## Ca2BiTaO6 (space group Amm2)
DFT (PBEsol) results
remark: doubtful
mean electron effective mass: 0.87 m_e

## Fe-Ni compound Fe7Ni3 (space group #12)
MACE-MPA-0 (machine-learned potential) results
volume: 12 Å³/atom

## Cu2CdSiTe4 (space group #40)
hybrid DFT (HSE06) results
mean electron effective mass: 0.19 m_e

## YbFCl (space group P4/nmm), at 3 GPa
Hartree-Fock results
remark: 4f levels left out
median energy of the optical transitions: 20.50 eV

## K2PdS2 (space group Pbam)
DFT (PBEsol) results
bulk modulus: 36 GPa

## Ir-Au compound Ir3Au5 (space group #123)
r²SCAN-L results
formation energy: 0.4 eV/atom

## yttrium titanium germanide (YTi2Ge4) (space group #71)
r²SCAN+SOC results
remark: doubtful: it includes the strain energy of another functional's geometry
formation energy: -0.5 eV/atom

## molybdenum tungsten oxide (MoWO6) (space group #99), uniaxial [110] strain of -2.4%
DFT (PBEsol) results
uniaxial stress, positive in tension: -11.34 GPa

## La5N4As (space group Immm)
hybrid DFT (HSE06) results
calculated band gap: 0.0 eV

## Mn2SbBi (space group #166)
PET-OMat-S (machine-learned potential) results
shear modulus (Hill average): 15.76 GPa
Young's modulus (Hill average): 43.65 GPa
elastic constant C11: 85.20 GPa
elastic constant C12: 46.64 GPa
elastic constant C13: 58.28 GPa
elastic constant C33: 74.61 GPa

## pyrite-type GeN2 (space group Pa-3), -1% uniaxial strain along [111]
DFT (r2SCAN) results
remark: doubtful
hole mass (harmonic mean over directions): 0.491 m_e

## Li3NbSeTe3 (space group R3m)
DFT (PBEsol) results
hole mass (harmonic mean over directions): 0.993 m_e
shear modulus (Hill average): 3.79 GPa
Young's modulus (Hill average): 9.88 GPa
elastic constant C11: 12.43 GPa
elastic constant C12: 4.06 GPa

## Ca2LaNbO6 (space group P21/c)
MACE-MPA-0 (machine-learned potential) results
bulk modulus: 122 GPa

## CdSbSe2I (space group #12)
SevenNet-0 (machine-learned potential) results
remark: without LO-TO splitting
highest zone-center phonon frequency: 198 cm-1

## Sc-Fe-Al compound Sc2Fe2Al (space group #71)
DFT (r2SCAN) results
bulk modulus: 80 GPa

## CuAgCdSiSe2Te2 (space group #1)
hybrid DFT (HSE06) results
calculated band gap: 1.2 eV